formula, space group, case, measured, method, computed smallest direct gap [eV]
orthorhombic CuBiS2, Pnma, -, band gap 1.65 eV, HSE, 1.403
AgInCl4, C2/m, -1.5% biaxial strain in the (100) plane, -, PBE+D3(BJ), 1.909
monoclinic CdSn5O6, Cm, -, -, WC, 1.228
monoclinic Si8CGe7, C2, +0.75% biaxial strain in the (001) plane, -, HSE06@PBE, 1.003
SnSSe, -, sheet, -, GGA-PBE, 1.361
trigonal MgCdZnO3, P3m1, -, -, GW (G0W0 from PBE), 2.142
orthorhombic HfSnO4, Cmmm, +2.4% biaxial strain in the (001) plane, -, GW (G0W0 from PBE), 3.802
tetragonal ordered CdS0.4Se0.4Te0.2, I-4m2, +1.5% biaxial strain in the (100) plane, -, r2SCANh, 1.313
ordered Hf0.75Zr0.25Se2, -, sheet, -, HSE03, 1.077
33R-silicon carbide, -, +3% uniaxial strain along [11-20], "unstrained SiC (cubic, F-43m): smallest direct gap 6.0 eV (300 K)", GFN1-xTB (tight binding), 3.014
orthorhombic CsAu2I3, Cmcm, -, -, optB88-vdW, 1.409
SbTaCl8, P2, -, -, HSE03, 2.616
HfTi3O8, C222, -, -, PBE0, 4.540
3R-tungsten disulfide, -, +2% biaxial strain in the (10-10) plane, "unstrained WS2 (3R, R3m): smallest direct gap 2.06 eV (77 K, A exciton transition energy, exciton binding not added)", SCAN, 1.852
ZnSe, R3m, -, "ZnSe (zincblende, F-43m): band gap 2.7 eV (298 K)", GGA-PBE, 1.358
rhombohedral arsenic triiodide (AsI3), R-3, -, -, PBEsol+D3(BJ), 2.147